Calculated properties

## Ru-Al compound Ru2Al3 [I4/mmm, no. 139], bound C–vacancy pair, with the vacancy on the Al site,, Al vacancy plus C, lowest of the inequivalent sites, 4 Ru and 1 Al around it, vacancy formation energy included, C from diamond, removed Al relative to pure Al
r2SCAN+rVV10 on rescaled r2SCAN geometries results
remark: not checked against measurements
solution energy (without zero-point energy): 2.79 eV

## initially clean Si(100)-p(2×2) buckled-dimer surface with Cl at a coverage of 10.2 × 10¹⁴ cm⁻², one impact of a neutral 50 eV Ar atom, θi = 0°, aim point 0.1 Å off the centre of the largest gap between the top atoms, impact parameters 0.29 Å to Cl (1.1 Å below the top) and 0.60 Å to Si (3.0 Å below the top), T = 0 K, depth zero at the host's topmost atom and positive inward
r2SCAN molecular dynamics results
remark: the slab is thin for this impact; one trajectory, not a mean
depth of the projectile (at 0.8 fs): -2.55 Å
depth of the projectile (at 5 fs): -1.90 Å
depth of the projectile (at 9.2 fs): -1.25 Å
depth of the projectile (at 13.5 fs): -0.61 Å
depth of the projectile (at 18.8 fs): 0.01 Å
depth of the projectile (at 20.1 fs): 0.10 Å

## bare (101) surface of anatase TiO2, ordered monolayer of the carboxylic acid C12H25NO2 (R-COOH → RCOO* + H*, R = 11-aminoundecyl, H* on a surface anion)
r2SCAN+rVV10 on rev-vdW-DF2 geometries results
remark: not checked against measurements; a small difference, which magnifies errors
reaction energy per added molecule (on going from 2.58 to 3.45 per nm², negative if favourable): -2.3 eV
reaction energy per added molecule (on going from 3.45 to 5.17 per nm², negative if favourable): -2.3 eV

## interfacial Mo in the Ir(111)/bcc-Ta(110) coincidence-lattice supercell, 1 solute per 0.77 nm², 6:5 surface unit cell match, twist angle 19.5°, Ta strain 0.8% and -1.3%
r2SCAN results
remark: this method missed its lab check; an idealized interface, with no sites tried inside the Ta; the conductor would break within itself first
Rice-Wang change in the work of separation per solute atom (negative if embrittling) (solute on the Ir fracture surface): -0.50 eV
change in the work of separation per area (solute on the Ir fracture surface): -0.10 J/m²